Calculated properties

| compound | symmetry | case | functional | remark | result |
|---|---|---|---|---|---|
| quartz (SiO<sub>2</sub>) | P3<sub>2</sub>21, #154 | As<sub>Si</sub>-Ge<sub>Si</sub> associate, q = -1 | r2SCAN | - | net atomic charge from Bader analysis for one O atom 4.6 Å from the center of the defect -1.63 e |
| clean m-HfO<sub>2</sub>(-111) | - | surface O atom (bonded to 3 Hf, and to Hf of the adsorbate; 0.4 Å below the adsorbate-free surface's top heavy atom) beside intact adsorbed Hf(NMe2)4, coverage = 0.76/nm2 | r2SCAN on r2SCAN+rVV10 geometries | - | Bader effective charge of oxygen in the ground state -1.38 e; Bader atomic charge q(O) in the core-hole final state, hole charge counted -0.84 e |
| m-ZrO<sub>2</sub> | - | point defect S<sub>O</sub>, q = +2, 3-fold coordinated O site, host O–Zr bond lengths 2.05–2.16 Å | r2SCAN | - | net atomic charge from Bader analysis for one O atom 4.0 Å from the center of the defect -1.34 e; net atomic charge from Bader analysis for one O atom 4.2 Å from the center of the defect -1.34 e; net atomic charge from Bader analysis for one O atom 4.3 Å from the center of the defect -1.34 e; net atomic charge from Bader analysis for one O atom 4.6 Å from the center of the defect -1.34 e |
| alpha-Al<sub>2</sub>O<sub>3</sub> | R-3c, #167 | Cl<sub>O</sub>-Si<sub>Al</sub> associate, q = 0 | r2SCAN | - | 2-atom average of the O net atomic charge (Bader) at 1.7 Å from the defect center -1.69 e; net atomic charge from Bader analysis for one O atom 2.2 Å from the center of the defect -1.69 e; 2-atom average of the O net atomic charge (Bader) at 2.4 Å from the defect center -1.64 e; net atomic charge from Bader analysis for one Al atom 2.6 Å from the center of the defect 2.49 e; net atomic charge from Bader analysis for one O atom 2.8 Å from the center of the defect -1.67 e; net atomic charge from Bader analysis for one Al atom 2.8 Å from the center of the defect 2.50 e |
| wurtzite ZnO | P63mc | Nb on Zn's site, charge +3, atom: O with 1 Nb at 1.89 Å and 3 Zn at 2.09 to 2.22 Å, 1.9 Å from the defect | r2SCAN | - | ground-state partial charge on oxygen from Bader analysis -1.21 e; change in O Bader charge relative to the perfect crystal 0.06 e |
| amorphous InGaZnO<sub>4</sub> with 6.9 OH groups/nm² | - | O atom (in HOZn; bonded to H and Zn, and to Zn of the surface) of the adsorbed product of the step O-ZnEt* + H2O → O-Zn(OH)* + C2H6 (earlier: ZnEt2 binds at O-H and loses Et as C2H6), coverage = 0.86/nm2 | r2SCAN on r2SCAN+rVV10 geometries | one small patch, and a learned potential made the glass; the surface is metastable, as it has a lower form; the product may have lower forms | Bader effective charge of oxygen in the ground state -1.26 e; Bader atomic charge q(O) in the core-hole final state, hole charge counted -0.78 e; Bader electron gain ΔN of the adsorbate in response to core ionization (overestimates the transferred charge) 0.29 |